DFT results

| Crystal | System | Method | Remark | Mean bond distance of the stretching bonds [Å] |
|---|---|---|---|---|
| amorphous SiO2 with 4.1 OH per nm² | band of the Si-O stretch of OH bonded to Mo and Si (mixed with the Si-O stretch of OH bonded to Si; one mode per cell) at the reacting site before the step O-H* + O-MoOCl3* → (O)2MoOCl2* + HCl (earlier: MoOCl4 binds at O-H and loses Cl as HCl), 1.5 nm² cell | rev-vdW-DF2 | one small patch, and a learned potential made the glass | 1.659 |